Computed values

At the SevenNet-l3i5 (machine-learned potential) level, monoclinic VTaTi2C4 (C2/m, No. 12) shows a lowest Γ-point phonon frequency excluding acoustic modes (imaginary reported as negative) of 124.6 cm^-1.

According to DFT (r2SCAN), monoclinic Zn3Cd2MgO6 (Cm, No. 8) (+1.2% biaxial strain in the (100) plane) has a hole conductivity effective mass (directional harmonic mean) of 0.601 m_e, a strain energy E_s of 1.590 meV per atom and an average in-plane stress (tensile positive) of 1.651 GPa.

According to DFT (PBEsol), rhombohedral Al2RuBiO6 (R3, No. 146) (on the lattice of BiRuFe2O6) has a magnetic moment of 0.10 Bohr magnetons per atom.

At the rev-vdW-DF2 level, TiPtS2Se2 (P3m1) shows a cell volume per atom of 20.2 Å^3/atom.